Calculated properties

polar Pca2₁ orthorhombic ZrO2, (001) layer, -3% biaxial strain, lowest polarization-inversion path found with no constraint on the path, 32 formula units / LDA (remark: not checked against measurements; the path passes a structure below both polar states) / energy barrier for polarization reversal: 28.4 meV per formula unit
free pair of neutral cobalt and zinc atoms, ΔE = E_pair − ΣE_atom, lowest electronic state identified / scalar-relativistic ωB97M-V (remark: not checked against measurements) / potential energy of interaction with the atoms 0.6 Å apart: 666.1 eV / potential energy of interaction with the atoms 0.7 Å apart: 390.9 eV / potential energy of interaction with the atoms 0.8 Å apart: 239.2 eV / potential energy of interaction with the atoms 0.9 Å apart: 146.1 eV / potential energy of interaction with the atoms 1 Å apart: 89.66 eV / potential energy of interaction with the atoms 1.1 Å apart: 56.09 eV
Cl_O in amorphous In-Ga oxide (In:Ga = 3:1), O site, d(O–Ga) = 1.89, 1.98 Å and d(O–In) = 2.15, 2.45 Å in the pristine structure / HSE06 (remark: a learned potential made the glass; not checked against measurements; one site in one model) / ΔE_rxn of O vacancy filling (½Cl2 reference, charge 0 → +1, EF = EC, negative when favored): -1.88 eV / ΔE_rxn of O vacancy filling (½Cl2 reference, charge +2 → +1, EF = EC, negative when favored): -0.24 eV
Si2ON2 (Cmc21), interstitial Ta / DD-RSH-CAM (remark: a lower state may be missing; spin-orbit coupling matters here, and is left out; less sure for a partly filled d or f shell; a charge may not be stable; an unsure finite-size correction; the carriers may be the host's own; the host's gap may be too wide; this method missed its lab check) / ε(3-/5-) − Ev: 8.10 eV / Ec − ε(3-/5-): 0.01 eV
In-Ga-Zn oxide (amorphous, 2:2:1 metal atomic ratio), O atom (bonded to 2 In and 1 Ga; 3.55 Å from the defect) at interstitial H (charge -1; as a hydroxyl; nearest metals In at 2.6 Å, In at 2.8 Å, In at 2.9 Å, Ga at 3.0 Å and In at 3.1 Å) / HSE06 on r2SCAN geometries (remark: such values missed their lab check; a learned potential made the glass; the structure isn't a minimum in HSE06; metals trap two of the electrons, and in HSE06 such forms are almost never as stable as charge +1; includes a lasting rearrangement of the glass) / nuclear quadrupole coupling constant C_Q of ¹⁷O: 6.42 MHz
gaseous Ta(O)H, name: hydridooxotantalum / B2GP-PLYP-D3(BJ)//ωB97X-D3(BJ) (remark: not checked against measurements; a ground state's spin is unsure) / IE_v: 7.69 eV / adiabatic ionization potential: 7.61 eV
amorphous Al2O3 with 7.2 OH per nm², reaction O-H* + Si(nPr)Cl3 → O-Si(nPr)Cl2* + HCl (Si(nPr)Cl3 = trichloro(propyl)silane), 1.11 nm² cell / rev-vdW-DF2//r2SCAN+rVV10 (remark: r2SCAN+rVV10 missed its lab check on barriers; includes a surface proton's move; one patch of a glass that a learned potential made; other bonds change too; the slab has a lower form) / surface reaction barrier starting from the adsorbed state: 0.14 eV
conversion of H2O and GeH3(GeH3) to H2 and GeH2(OH)(GeH3) in an aqueous medium, 1 mol dm⁻³ in pure water, undissociated forms, no explicit solvent / ωB97M-V/SMD//B3LYP-D4 (remark: checked against only a few measurements) / ΔrG(25 °C): 4.1 kJ/mol / Eel(products) − Eel(reactants): 17.1 kJ/mol
the Si vacancy on Ni-terminated δ-Ni2Si(100), ideal cut, lowest-energy termination / PBEsol + transition-state theory with r2SCAN vibrations (remark: the same calculation in r2SCAN missed its lab check on pure metals' adatoms; its lowest form is Ni vacancy plus Ni on Si's site; a lower path may exist) / log10 D_defect (cm²/s) at 300 °C, ∥ [010]: -14.6 / log10 of the surface mass-transport diffusivity δD (cm³/s) at 100 °C along [010], stoichiometric crystal: -49.4 / log10 of the surface mass-transport diffusivity δD (cm³/s) at 300 °C along [010], stoichiometric crystal: -35.8 / log10 of the surface mass-transport diffusivity δD (cm³/s) at 400 °C along [010], stoichiometric crystal: -32.1
In/Nb co-doped tetragonal Hf0.5Zr0.5O2 (P42/nmc) with 12.5% In and 12.5% Nb on the cation sites, unstressed, disorder represented by a single Hf12Zr12In4Nb4O64 quasirandom cell / r2SCAN (remark: not checked against measurements; the tetragonal cell is distorted, and is tetragonal only on average; the cell is held, and may deform if free) / mean electronic dielectric constant: 4.96
a-InGaZnO4 at a low density of 5.24 g/cm³, O atom (bonded to 3 In and 1 Zn; to 2 In and 1 Zn without the defect; 3.29 Å from the defect) at interstitial H (charge -1; as H on metal; nearest metals Zn at 1.6 Å, In at 2.0 Å, Ga at 2.9 Å, Ga at 3.1 Å and In at 3.3 Å) / r2SCAN (remark: such values missed their lab check; a learned potential made the glass; usually not the lowest form at this charge) / nuclear quadrupole coupling constant C_Q of ¹⁷O: -3.41 MHz / quadrupolar asymmetry: 0.67
aqueous cleavage of the Si-B bond of Si(OH)3-BH3⁻ (a cluster model of boron-doped silicon) by OH⁻, 3 extra explicit H2O, [etchant] = 1 M, dissociative mechanism / DLPNO-CCSD(T)/CBS//B3LYP-D4 plus ωB97M-V/SMD solvation (remark: this method missed its lab check; continuum solvation is poor at so high a charge) / free energy of the pre-reaction complex with respect to the isolated reactants at 25 °C: 13.4 kJ/mol / Gibbs energy of the first transition state relative to the separated reactants (Si-B breaks and 2 H transfers, 25 °C): 140.3 kJ/mol / Gibbs energy of the reaction intermediate referenced to the infinitely separated reactants (after bond scission, with no group in its place, 25 °C): 27.7 kJ/mol / G_rel(TS2) at 25 °C (Si–O bond making, isolated reactants = 0): 61.4 kJ/mol / G_rel of the product complex (25 °C, reference: infinitely separated reactants): -104.8 kJ/mol